According to DFT-LDA, a Ti atom occupying a Zr lattice site (site 2 of 2) in triclinic CaSc₂Zr₃N₆ (P-1) (1 out of 9) (remark: doubtful: it includes the strain energy of another functional's geometry) has an energy of substitution of 0.55 eV.

According to HSE06 hybrid DFT, a Mn atom occupying a Ru lattice site in tetragonal Ta₆CrRu (I4/mmm) (1 out of 4) (remark: doubtful: it includes the strain energy of another functional's geometry) has an energy of substitution of 2.67 eV.